DFT results

the gas-phase dissociative ionization e⁻ + AsO(OH) → AsO⁺ + OH + 2 e⁻
functional: ωB97M-V//ωB97X-D3(BJ)
remark: not checked against measurements
reaction threshold energy from thermochemistry at 0 K: 12.27 eV

gas-phase dissociative ionization e⁻ + B(OMe)2 → B(OMe) + OCH3⁺ (rearranged) + 2 e⁻
functional: ωB97M-V//ωB97X-D3(BJ)
remark: not checked against measurements
reaction threshold energy from thermochemistry at 0 K: 10.62 eV

gas-phase dissociative electron attachment e⁻ + GeHEt3 → GeEt3⁻ + H
functional: B2GP-PLYP-D3(BJ)//ωB97X-D3(BJ)
remark: not checked against measurements
reaction threshold energy from thermochemistry at 0 K: 2.30 eV

electron-induced dipolar dissociation of gaseous MoO2FCl into Cl⁻ and MoO2F⁺
functional: PBE0-D3(BJ)//ωB97X-D3(BJ)
remark: not checked against measurements
reaction threshold energy from thermochemistry at 0 K: 10.33 eV

gas-phase ion-pair formation e⁻ + PH2(NMe2) → PH2⁻ + NMe2⁺ + e⁻
functional: CCSD(T)//ωB97X-D3(BJ)
remark: not checked against measurements; a ground state's spin is unsure; the ion is taken intact, though it has a lower isomer
reaction threshold energy from thermochemistry at 0 K: 10.53 eV

dissociative electron capture by gaseous WOCl3 to give WCl3 + O⁻
functional: B2GP-PLYP-D3(BJ)//ωB97X-D3(BJ)
remark: not checked against measurements
reaction threshold energy from thermochemistry at 0 K: 5.90 eV

gas-phase dissociative electron attachment e⁻ + GeCl2(NMe3) → GeCl(NMe3)⁻ (as loosely held pieces) + Cl
functional: B2GP-PLYP-D3(BJ)//ωB97X-D3(BJ)
remark: not checked against measurements
reaction threshold energy from thermochemistry at 0 K: 3.83 eV

gas-phase ion-pair formation e⁻ + SiCpCl → SiCp⁺ + Cl⁻ + e⁻
functional: B2GP-PLYP-D3(BJ)//ωB97X-D3(BJ)
remark: not checked against measurements
reaction threshold energy from thermochemistry at 0 K: 5.93 eV

gas-phase dissociative ionization e⁻ + Hf(NEtMe) → Hf⁺ + NEtMe + 2 e⁻
functional: B2GP-PLYP-D3(BJ)//ωB97X-D3(BJ)
remark: not checked against measurements; an atom's spin-orbit lowering may be too small
reaction threshold energy from thermochemistry at 0 K: 10.50 eV

the gas-phase dissociative electron attachment e⁻ + ZnEt(nBu) → Zn(nBu)⁻ + C2H5
functional: ωB97M-V//ωB97X-D3(BJ)
remark: not checked against measurements
reaction threshold energy from thermochemistry at 0 K: 2.06 eV

gas-phase DEA reaction Al(SiH3)Cl + e⁻ → Al(SiH3)⁻ + Cl
functional: r2SCAN-D4//ωB97X-D3(BJ)
remark: not checked against measurements
reaction threshold energy from thermochemistry at 0 K: 3.19 eV

gas-phase dissociative ionization e⁻ + 1,4-C6H4F2 → C6H4F (SMILES Fc1cc[c]cc1) + F⁺ + 2 e⁻, parent molecule: 1,4-difluorobenzene
functional: B2GP-PLYP-D3(BJ)//ωB97X-D3(BJ)
remark: this method's mean absolute error is over its lab check's limit
reaction threshold energy from thermochemistry at 0 K: 22.76 eV